{"compound": "low-density amorphous structure of InGaZnO4 at 5.53 grams per cubic centimetre", "system": "H atom (neighbours In at 1.68 Å (which has 3 O); nearest O at 2.36 and 2.58 Å) at an O vacancy holding one H (charge 0; as H on metal; the missing O was bonded to 2 In and 1 Zn; nearest metals In at 1.9 Å, In at 2.3 Å, Zn at 2.4 Å, In at 3.2 Å and Zn at 3.3 Å)", "method": "LAK on r2SCAN geometries", "remark": "a learned potential made the glass; this form is never the stable one in HSE06", "integrated s spin density within the atom's PAW sphere [electrons]": 0.021}